First-principles data

* CuPt₂Co₂ in #44, (0 1 0) slab, 5.4 Å thick: HISS work function 4.88 eV
* BiNbZr₂ in #123: PBEsol (remark: without LO-TO splitting) top optical phonon 207 cm⁻¹
* Cu₂WTi₃ in #123: r2SCAN density of states within about 0.4 eV of the Fermi level 1.079 states/eV per atom
* SnFeMnTa in #216: PET-OMat-S (machine-learned potential) energy of formation -0.11 eV per atom